Calculated properties

antipolar Pbca Hf0.5Zr0.5O2 (211) slab in vacuum (5 cation layers), indexed using lattice parameters 10.0, 5.2 and 5.1 Å, alternating planes of hafnium and zirconium, uptake of 4 H2O per 90 Å² cell on each face by one-shot HSE06 on r2SCAN+rVV10 orbitals and geometries (remark: not checked against measurements; sensitive to the arrangement of H; the k-mesh can miss a band edge) -> ionization energy of the surface with the higher vacuum level 7.43 eV, surface ionization potential on the side where the vacuum level lies lower 7.06 eV, electron affinity referenced to the higher of the slab's two vacuum levels 1.82 eV, electron affinity (E_vac − EC), lower-E_vac surface 1.45 eV, calculated bandgap (counting any surface states) 5.61 eV
slab model of the monoclinic HfO2 (011) surface (P21/c, free-standing, 8 cation layers), clean surface by one-shot HSE06 on r2SCAN+rVV10 orbitals and geometries (remark: not checked against measurements; the k-mesh can miss a band edge) -> IP (average of both sides) 7.11 eV, depth of the conduction band minimum below the vacuum level, averaged over both faces 1.60 eV, calculated bandgap (counting any surface states) 5.50 eV
freestanding ZrO2 membrane with (001) faces and 6 cation layers, derived from the polar oIII polymorph (Pca2_1), polar axis ∥ c, biaxial strain ε = +3%, 1 × (OH⁻ on the +P face, H⁺ on the −P face) added per 28 Å² surface cell by r2SCAN+rVV10 (remark: the same calculation in HSE06 missed its lab check; sensitive to the arrangement of H; the k-mesh can miss a band edge) -> bulk-referenced IP on the positive side of the polarization 6.85 eV, E_vac − E_VBM(bulk) at the negative polar surface 6.35 eV